Computed values

PBEsol+D3(BJ) predicts that Ga6PAs5 in C2 has a harmonic mean of the directional hole effective masses of 0.091 m0. DFT (PBEsol) predicts that K4ICl3 in Pm-3m has a harmonic mean of the directional hole effective masses of 1.210 m0, a Voigt–Reuss–Hill shear modulus of 8.58 GPa, a Young's modulus E in the Hill approximation of 21.90 GPa, a highest phonon frequency at q = 0 for the cell used in the calculation of 179.7 cm-1, a ΔE_mix vs. Fm-3m KCl and Fm-3m KI of 45.09 meV/atom and a Poisson's ratio (Voigt–Reuss–Hill average) of 0.277. vdW-DF-cx predicts that lanthanum aluminium oxide in Imma (remark: doubtful) has a harmonic mean of the directional hole effective masses of 1.549 m0. r2SCAN meta-GGA predicts that SnAt2 in P6_3mc has a harmonic mean of the directional hole effective masses of 0.463 m0. HISS gives In3SeF7 in P3m1 (remark: doubtful) a harmonic mean of the directional hole effective masses of 2.366 m0. DFT (PBEsol) predicts that Mg3ZnCd2S3Se3 in Cm has a harmonic mean of the directional hole effective masses of 0.441 m0 and a ΔE_mix vs. Cm MgZnSSe and Cm MgCdSSe of -2.402 meV/atom. TM gives NaRhSe2 in R-3m a harmonic mean of the directional hole effective masses of 1.684 m0. r2SCAN meta-GGA predicts that BaCdTiSe4 in P21/m has a harmonic mean of the directional hole effective masses of 1.119 m0. SCAN gives SrLaAsS in R3m a harmonic mean of the directional hole effective masses of 0.611 m0. DFT-LDA gives palmierite-type strontium orthovanadate a harmonic mean of the directional hole effective masses of 2.034 m0. r2SCAN+D3(BJ) gives MgPb2I6 in C2/m a harmonic mean of the directional hole effective masses of 0.716 m0. r2SCAN meta-GGA gives HfTi2SiO8 in Cmm2 a harmonic mean of the directional hole effective masses of 2.186 m0. LDA+U predicts that distrontium divanadate in C2/m has a harmonic mean of the directional hole effective masses of 2.815 m0. rVV10 gives a two-dimensional crystal of ZrPt2Se5Te in Cm (1L) a harmonic mean of the directional hole effective masses of 0.478 m0. DFT (PBEsol) predicts that CsRbAg6TeS3 in Cm has a harmonic mean of the directional hole effective masses of 0.541 m0, a Voigt–Reuss–Hill shear modulus of 6.71 GPa, a Young's modulus E in the Hill approximation of 17.16 GPa, a highest phonon frequency at q = 0 for the cell used in the calculation of 356.4 cm-1, a ΔE_mix vs. C2/m CsRbAg6Te4 and C2/m CsRbAg6S4 of 1.031 meV/atom and a Poisson's ratio (Voigt–Reuss–Hill average) of 0.279. DFT (PBEsol) predicts that CaCuAuSiSe4 in C2 (remark: doubtful: the gap is so narrow that the bands may be inverted) has a harmonic mean of the directional hole effective masses of 0.693 m0. DFT-LDA gives ScBiSb2S6 in Cm a harmonic mean of the directional hole effective masses of 0.407 m0. r2SCAN meta-GGA predicts that CsRb2Ag3P2 in R-3m (remark: doubtful) has a harmonic mean of the directional hole effective masses of 0.733 m0. HSE06 hybrid DFT gives CsRbCaH4 in Cmcm a harmonic mean of the directional hole effective masses of 1.274 m0 and a ΔE_mix vs. I4/mmm Cs2CaH4 and I4/mmm Rb2CaH4 of 3.235 meV/atom. r2SCAN meta-GGA gives zirconium tungstate in C2/c a harmonic mean of the directional hole effective masses of 2.413 m0 and a median energy of optical excitations of 7.366 eV. HSE06 hybrid DFT predicts that In3GaTeSeS2 in Pm has a harmonic mean of the directional hole effective masses of 0.452 m0. N12 gives a two-dimensional crystal of CaSn2S5 in Pmmn (number of layers: 3) a harmonic mean of the directional hole effective masses of 0.777 m0. r2SCAN+D3(BJ) predicts that Zr2TiS6 in C2/m has a harmonic mean of the directional hole effective masses of 0.723 m0. r2SCAN meta-GGA gives CuAgGeS3 in P1 a harmonic mean of the directional hole effective masses of 0.437 m0 and a ΔE_mix vs. Cc Cu2GeS3 and Cc Ag2GeS3 of 9.244 meV/atom.